Calculated properties

## low-density a-InGaZnO₄ model with ρ = 5.24 g·cm⁻³, O atom (bonded to 3 In; 3.64 Å from the defect) at an O vacancy (charge 0; the missing O was bonded to 1 In, 1 Ga and 2 Zn; nearest metals Ga at 1.5 Å, In at 1.9 Å, Zn at 2.4 Å, Zn at 2.5 Å and Zn at 3.6 Å)
LAK on r²SCAN geometries results
remark: such values missed their lab check; a learned potential made the glass
C_Q(¹⁷O): 5.41 MHz